bare Mo(110), surface Mo atom (bonded to 10 Mo, and to O and C of the adsorbate; 0.1 Å above the adsorbate-free surface's top heavy atom; one of 3 alike) beside intact adsorbed Mo(CO)6, coverage 0.89 per nm²; PBEsol ΔSCF on r2SCAN+rVV10 geometries (remark: its lab check passed, but had no case like this; partly dissociated, with a bond stretched by over 18%); core-level Mo 3d5/2 binding energy (from the Fermi level, calibrated to one measured line) 227.94 eV; core-level Mo 3d5/2 binding-energy shift (relative to the substrate's own line) 0.04 eV